First-principles data

When N_i in Al3Sc (scandium trialuminide) in Pm-3m is calculated with RPBE + defect scattering theory (remark: not checked against measurements), the specific residual resistivity (dilute limit) is 17.5 μΩ cm per at.%.

We ran PBEsol ΔSCF on r2SCAN+rVV10 geometries on an N atom (in C6H18HfN3; bonded to 2 C and Hf; one of 2 alike) of the adsorbed product of the step O-H* + Hf(NMe2)4 → O-Hf(NMe2)3* + HNMe2 on monoclinic HfO2(001) hydroxylated to 7.6 bridged OH groups/nm² (areal coverage of 0.95 per square nanometer) (remark: its lab check passed, but had no case like this; the product may have lower forms) and found that its N 1s XPS peak position on a binding-energy scale zeroed at the adsorbate-free surface's vacuum level and calibrated with one measured line is 402.59 eV.

We ran rev-vdW-DF2 on the bond scission of adsorbed CH3OH that gives CH2OH* and H* on rhodium (211) (remark: this method missed its lab check) and found that its forward activation barrier from the adsorbed reactant is 0.46 eV and its transition-state energy relative to the gas-phase reactant is -0.36 eV.

We ran r2SCAN+rVV10 on the reaction Mo(CO)6 → Mo(CO)5* + CO at a full inhibitor layer of hexafluoroacetylacetone (enol) (bound by Hhfac + OH* → C5HO2F6* + H2O; 2.7 per nm²), less one molecule per cell, on non-crystalline Al2O3 with 7.2 surface OH groups per square nanometer (1.11 nm² periodic slab model) (remark: an unconfirmed saddle; one patch of a glass that a learned potential made; the slab has a lower form) and found that its reacting Mo–O bond distance at the saddle point is 2.73 Å and its reacting Mo–C bond distance at the saddle point is 2.71 Å.

We ran ωB97M-V//ωB97X-D3(BJ) on gaseous NC4H8 (name: the neutral radical of the pyrrolidino ligand) and found that its contribution of nitrogen 2p atomic orbitals to the molecular orbital holding the excess electron in the relaxed anion is 74 %, its contribution of hydrogen 1s atomic orbitals to the molecular orbital holding the excess electron in the relaxed anion is 15 %, its contribution of carbon 2p atomic orbitals to the molecular orbital holding the excess electron in the relaxed anion is 4 % and its RMS orbital radius of the additional electron in the relaxed negative ion is 1.7 Å.

When Br_Ru in Ru (ruthenium metal) in P63/mmc is calculated with PBEsol + defect scattering theory, the average residual resistivity per at.% over crystal directions, dilute limit is 10.4 μΩ cm per at.%.

When an O atom (neighbours Ga at 1.80 Å (which has 4 O), In at 2.16 Å (6 O), In at 2.18 Å (5 O); 2.98 Å from the defect) at an O vacancy (charge +2; the missing O was bonded to 2 In and 1 Ga; nearest metals In at 2.5 Å, In at 2.6 Å, Ga at 2.9 Å, Ga at 3.1 Å and In at 3.5 Å) in In-Ga-O in the amorphous phase (In:Ga at. ratio 3:1) is calculated with LAK on r2SCAN geometries (remark: such values missed their lab check; a learned potential made the glass), the NQCC C_Q for ¹⁷O is 4.42 MHz and the quadrupolar asymmetry is 0.70.

We ran HSE06 on Va_Ga-N_As in zinc-blende gallium(III) arsenide (charge -1, spin 1, about Cs symmetry, nucleus: As with 4 Ga at 2.45 to 2.47 Å, 4.06 Å from the atom with the most spin, mean of 2 alike) and found that its quadrupole coupling constant e²qQ/h of ⁷⁵As is 9.36 MHz, its η_EFG is 0.86, its Voronoi spin population of the atom is 0.038 electrons, its N_s↑ − N_s↓ in the atom's PAW sphere is 0.001 electrons and its N_p↑ − N_p↓ in the atom's PAW sphere is 0.022 electrons.